DFT results

1. Cs2Ba3S4 (C2/m): r2SCAN+rVV10 magnetization M 0.0 μB/atom
2. wurtzite LiF (P63mc): a switching path (energies and Berry phases in r2SCAN) intrinsic coercive field 10.4 MV/cm
3. Na2Mg(CO3)2 (R-3): PBE0 magnetization M 0.0 μB/atom
4. LiZnIn2P3 (I-4m2): HSE theoretical band gap Eg 1.6 eV
5. FrRaCrF5 (I4/mmm): r2SCAN+U+rVV10 crystallographic density Dx 6.46 g/cc, decomposition energy (negative if stable) 81 meV atom⁻¹
6. LiCaN (Pnma): diffusion Monte Carlo on cohesion (with LDA's fixed nodes, against r2SCAN) change in cohesive energy on going from DFT to diffusion QMC -0.09 eV atom⁻¹
7. CdNiTeO6 (P-31c): r2SCAN+U mean atomic volume 12 Å³ per atom
8. LaRhBi (Pnma): r²SCAN magnetization M 0.0 μB/atom